First-principles data

At the MACE-MPA-0 (machine-learned potential) level, a (11-20) slab of α-gallium sesquioxide [R-3c] (10.0 Å thick layer) shows a surface energy of 1.3 J/m^2.
According to r²SCAN, a (010) slab of orthorhombic YPtAl [Pnma] (4.4 Å thick layer) has a surface energy of 1.5 J/m^2.
According to vdW-DF3-opt1, a (100) slab of tetragonal Ba4LaO5 [I4] (17.1 Å thick layer) (remark: doubtful: it includes the strain energy of another functional's geometry) has a surface energy of 0.7 J/m^2.
According to HSE, a (001) slab of orthorhombic iron monoaluminide [Imma] (16.3 Å thick layer) (remark: doubtful: it includes the strain energy of another functional's geometry) has a surface energy of 1.1 J/m^2.
At the GGA-PBEsol level, a (100) slab of monoclinic KLiZnTe2 [C2/m] (6.0 Å thick layer) shows a surface energy of 0.3 J/m^2.
At the DFT-LDA level, a (110) slab of tetragonal TiIr8 [I4/mmm] (5.7 Å thick layer) (remark: doubtful: it includes the strain energy of another functional's geometry) shows a surface energy of 3.7 J/m^2.
According to HSE, a (010) slab of monoclinic Pd3AgTe [P21/m] (4.7 Å thick layer) (remark: doubtful: it includes the strain energy of another functional's geometry) has a surface energy of 0.7 J/m^2.
At the PET-OMAD-S (machine-learned potential) level, a (11-20) slab of rhombohedral AlBN2 [R3m] (4.3 Å thick layer) shows a surface energy of 1.7 J/m^2.
At the vdW-DF-cx level, a (101) slab of tetragonal CaNi2Cu4 [I4/mmm] (11.3 Å thick layer) (remark: doubtful: it includes the strain energy of another functional's geometry) shows a surface energy of 2.1 J/m^2.
According to DFT-LDA, a (001) slab of alpha-BaCu2S2 (20.4 Å thick layer) (remark: doubtful: it includes the strain energy of another functional's geometry) has a surface energy of 1.0 J/m^2.
According to PET-OMat-S (machine-learned potential), a (10-10) slab of hexagonal Au5Cu [P-62m] (12.7 Å thick layer) has a surface energy of 0.9 J/m^2.
According to PET-OMat-S (machine-learned potential), the (100) surface of Ir2NiO6 [P42/mnm] (8.9 Å film) has a surface energy of 1.5 J/m^2.
According to GGA-PBEsol, a (110) slab of cubic MoMnFeGa [F-43m] (4.1 Å thick layer) has a surface energy of 2.4 J/m^2.
According to optB88-vdW, a (110) slab of cubic TiPtCuAl [F-43m] (6.5 Å thick layer) (remark: doubtful: it includes the strain energy of another functional's geometry) has a surface energy of 1.8 J/m^2.
According to r²SCAN, the (001) surface of LaRhBN [P4/nmm] (7.5 Å film) has a surface energy of 1.0 J/m^2.
According to MACE-MPA-0 (machine-learned potential), a (101) slab of tetragonal CoIn2 [I4/mcm] (6.3 Å thick layer) (remark: doubtful: the cells may differ in a second way, such as a distortion that only some of them made, so their differences needn't come from the stated change) has a surface energy of 0.9 J/m^2.
According to DFT-LDA, a (101) slab of tetragonal Cu2ZnBr4 [I-42m] (5.0 Å thick layer) (remark: doubtful: it includes the strain energy of another functional's geometry) has a surface energy of 0.2 J/m^2.
According to r²SCAN, a (11-20) slab of hexagonal NbAuAl [P63/mmc] (6.6 Å thick layer) has a surface energy of 1.7 J/m^2.
At the GGA-PBEsol level, the (010) surface of RuCoNi [Pmm2] (5.3 Å film) shows a surface energy of 3.0 J/m^2.
At the BLYP level, a (001) slab of orthorhombic LaAgZn2 [Pnma] (15.3 Å thick layer) (remark: doubtful: it includes the strain energy of another functional's geometry) shows a surface energy of 0.8 J/m^2.
According to GGA-PBEsol, a (001) slab of orthorhombic CoNi2 [Immm] (14.7 Å thick layer) has a surface energy of 2.8 J/m^2.
According to PET-OMat-S (machine-learned potential), the (010) surface of LaScNiS3 [P21/m] (7.5 Å film) has a surface energy of 0.8 J/m^2.
According to r²SCAN, a (100) slab of tetragonal NiAlNO [P4/nmm] (7.1 Å thick layer) has a surface energy of 1.0 J/m^2.
According to vdW-DF-C09, a (010) slab of orthorhombic Lu2Pt [Pnma] (9.2 Å thick layer) (remark: doubtful: it includes the strain energy of another functional's geometry) has a surface energy of 1.6 J/m^2.
At the HSE level, a (001) slab of orthorhombic TiV3 [Cmcm] (8.4 Å thick layer) (remark: doubtful: it includes the strain energy of another functional's geometry) shows a surface energy of 2.2 J/m^2.
According to optB88-vdW, a (100) slab of okayamalite (Ca2B2SiO7) (7.1 Å thick layer) (remark: doubtful: it includes the strain energy of another functional's geometry) has a surface energy of 1.1 J/m^2.
At the HSE level, a (001) slab of orthorhombic Zr2Zn3 [Cmcm] (8.4 Å thick layer) (remark: doubtful: it includes the strain energy of another functional's geometry) shows a surface energy of 1.7 J/m^2.
At the HSE level, a (110) slab of tetragonal Ti2Ni2AlBi [I-42d] (6.2 Å thick layer) (remark: doubtful: it includes the strain energy of another functional's geometry) shows a surface energy of 1.9 J/m^2.
At the r²SCAN level, a (100) slab of orthorhombic Zr2IrPtSi2 [Pmn21] (7.8 Å thick layer) shows a surface energy of 2.5 J/m^2.
According to PET-MAD-S 1.6 (machine-learned potential), a (100) slab of orthorhombic Au5Ag [Cmmm] (12.4 Å thick layer) has a surface energy of 1.1 J/m^2.
At the DFT-LDA level, a (110) slab of monoclinic Sr2Pd2Zn3 [C2/m] (11.4 Å thick layer) (remark: doubtful: it includes the strain energy of another functional's geometry) shows a surface energy of 1.4 J/m^2.
According to r2SCAN+D3(BJ), the (010) surface of RbHS [P21/m] (10.1 Å film) has a surface energy of 0.3 J/m^2.